First-principles data

[HISS] a-Al2O3/a-In3GaZn2O8 interface with a nearby oxygen vacancy, 3.3 Å into the amorphous Al2O3 from interface 1, at a site bonded to 4 Al (remark: one site in one model; shallow levels aren't counted; a lower structure may be missing): stable defect charge from VBM to CBM of amorphous In3GaZn2O8 = 2 e
[HSE06 on r2SCAN geometries] amorphous InGaZnO_x (In/Ga/Zn molar ratio 1/3/6), O atom (bonded to 1 Ga and 2 Zn; 3.01 Å from the defect) at an O vacancy (charge +2; the missing O was bonded to 1 Ga and 3 Zn; nearest metals Ga at 2.1 Å, Zn at 2.4 Å, Zn at 2.4 Å, Zn at 2.6 Å and Zn at 2.9 Å) (remark: such values missed their lab check; a learned potential made the glass; includes a lasting rearrangement of the glass): ¹⁷O quadrupole coupling C_Q (eQV_zz/h) = 5.04 MHz
[HSE06 hybrid DFT] near-interface O vacancy in Al2O3/Al0.25Ga0.75N(0001), 1.7 Å into the amorphous Al2O3 from interface 2, the N face, (000-1), of Al0.25Ga0.75N against Al2O3, at a site bonded to 3 Al (remark: one site in one model; the defect moves or rebonds away from this site; a lower structure may be missing; this method missed its lab check; includes rebonding): mass-weighted structural difference between the equilibrium geometries in charge states +2 and 0 = 8.2 amu^½ Å
[r2SCAN with HSE06 band edges] cubic La2O3 (Ia-3), point defect Ge(La), on the 8a site with 6 O neighbours at a mean 2.45 Å, with the pure elements as reservoirs (remark: not checked against measurements): defect formation enthalpy with the Fermi energy at midgap = 6.08 eV, thermodynamically stable charge state at EF = E_VBM + Eg/2 = 1 e